Computed values

crystal & symmetry & system & method & remark & result \\
\hline
ordered Cd0.6Zn0.4S0.6Te0.4 & I-4m2 & (100) facet, 4.2 Å film & N12 & - & ionization potential 4.96 eV \\
Au2ZnAt4 & P-42m & Cu-for-Zn substitution, 1 in 4 & r2SCAN & - & lattice constant a 6.520 Å; lattice constant c 6.205 Å; mean distance from the doped site to its 4 nearest neighbours 2.684 Å; change in volume per atom -1.118 % \\
Bi2Sb3GaTe9 & Cm & sheet, 1 layer & HSE06+D3(BJ) & doubtful: this k-mesh is coarse for a metal & ionization potential 5.29 eV \\
Cs2ZnSi & Cmcm & neutral Cu at an interstitial site, 32-atom cell, from the pure elements & r2SCAN & - & formation energy 1.47 eV \\
In5Ga3As8 & Pm & neutral Ga-on-In antisite (site 2 of 5), 32-atom cell, from the pure elements & HSE06 & doubtful: it includes the strain energy of another functional's geometry & formation energy -0.15 eV \\
ordered W0.75Mo0.25S1.25Te0.75 & Pm & neutral S vacancy (site 5 of 5), 24-atom cell, from the pure elements & r2SCAN & doubtful: it includes the strain energy of another functional's geometry & formation energy 3.69 eV \\
Nb4MoCN4 & P3m1 & neutral N-on-C antisite, 40-atom cell, from the pure elements & HSE06 & doubtful: it includes the strain energy of another functional's geometry & formation energy -0.90 eV \\
Ta3TiC3Si & Cm & (010) surface, 7.6 Å film & HSE06 & doubtful: it includes the strain energy of another functional's geometry & surface energy 3.38 J/m2 \\